First-principles data

compound, symmetry, system, method, remark, result
(110)-oriented Ir3Si surface, No. 140, terminated by half a plane of Ir over Ir, DFT (r2SCAN), -, surface energy 2.8 J/m2
Ca2HfO4, No. 55, "calcium self-interstitial (Ca_i), in the growth limit that most favours this defect", r²SCAN with HSE06 band edges, further charges may be stable, formation energy with Fermi level in mid gap 1.04 eV
(10-11)-oriented WRu3 surface, No. 194, terminated by 2 Ru over WRu, DFT (r2SCAN), -, surface energy 3.1 J/m2
BaNbSbO6, No. 163, antimony vacancy (V_Sb), DD-RSH-CAM, -, transition level above valence band (0/-1) 3.36 eV; transition level below conduction band (0/-1) 2.58 eV; transition level above valence band (-1/-2) 4.00 eV; transition level below conduction band (-1/-2) 1.94 eV; transition level above valence band (-2/-5) 4.60 eV; transition level below conduction band (-2/-5) 1.34 eV
CaY2O4, No. 63, magnesium-on-yttrium substitution (Mg_Y), r²SCAN with HSE06 band edges, -, emission width at 300 K (electron capture at charge 0) 0.67 eV
Al(IO3)3, P63, "(11-20) surface, ending in O over IO, half a plane of O, O, 2 I, half a plane of O, O, O and O, from the bulk band edges", DFT (r2SCAN), -, electron affinity 4.5 eV
PdGeS3, No. 12, "fluorine-on-sulfur substitution (F_S), Wyckoff position 4i (0.13, 0, 0.97)", r²SCAN+rVV10 with HSE06 band edges, -, zero phonon line (hole capture at charge 0) 1.41 eV; relaxation energy (hole capture at charge 0) 0.70 eV; mean phonon energy (hole capture at charge 0) 23 meV; lower bound on the Huang Rhys factor (hole capture at charge 0) 30.2; classical barrier to nonradiative capture (hole capture at charge 0) 0.18 eV; emission peak if radiative (hole capture at charge 0) 0.71 eV
(101)-oriented Ca2Bi surface, No. 139, "terminated by Ca over Bi, from the bulk band edges", r²SCAN+rVV10, -, ionization energy 2.6 eV
KCdZn2(BO3)2F, P-31c, "(0001) surface, ending in Zn over BO3, from the bulk band edges", hybrid DFT (HSE06), -, ionization energy 7.0 eV
AgCrS2 (silver chromium disulfide), No. 160, "silver–chromium anti-site defect pair, charge: 0", DFT (r2SCAN), "ends as another defect, in which an exchanged atom lies far from the site that it was given", energy to exchange two nearby atoms 2.64 eV
(101)-oriented Ca5Pd2Au surface, No. 140, terminated by Ca over Ca and Pd, DFT (r2SCAN), -, work function 2.7 eV
Ag2HgSnSe2S2, C2, "(001) surface, ending in half a plane of Hg over Se", r²SCAN+rVV10, -, mean surface energy 0.40 J/m²; mean tensile surface stress averaged over directions 0.2 N/m
(011)-oriented SrIrIn6 surface, No. 51, terminated by In over In and SrIn2, DFT (r2SCAN), -, outer atoms move out from slab middle (In) 0.00 Å
(001)-oriented Rb2AgVS4 surface, No. 70, "terminated by Rb over 2 S, from the bulk band edges", r²SCAN+rVV10, -, ionization energy 4.6 eV
alpha-strontium metatantalate, -, "neutral oxygen vacancy (V_O), 8d site (0.02, 0.53, 0.28), O-rich conditions", DFT (r2SCAN), -, formation energy 6.5 eV
LaxY1−xVO4 (x = 0.625), No. 141, random-alloy phase, DFT (r2SCAN), -, formation energy -3.3 eV/atom